We ran transition-state theory on r2SCAN+rVV10 on MoCl5 adsorbed on a full inhibitor layer of aniline (bound by aniline → C6H6N* + H*; 1.4 per nm²) on dried amorphous SiO2, with strained, exposed Si and 1.4 free OH per nm² (1.45 nm² cell, gas at 10 Pa) (remark: not checked against measurements; one patch of a glass that a learned potential made; the slab has a lower form; with estimated vibrations) and found that its log10(equilibrium coverage) of the molecularly adsorbed species at 400 °C, as a fraction of sites and with reactions neglected is -5.7.

We ran transition-state theory on rev-vdW-DF2//r2SCAN+rVV10 on H2 adsorbed on amorphous Si3N4 with 4.3 NH2 and 4.3 NH per nm², carrying the product of Ru(tmm)(CO)3 → Ru(tmm)(CO)2* + CO (1.16 nm² cell, gas at 10 Pa) (remark: not checked against measurements; one patch of a glass that a learned potential made; the slab has a lower form) and found that its log10(equilibrium coverage) of the molecularly adsorbed species at 250 °C, as a fraction of sites and with reactions neglected is -7.9.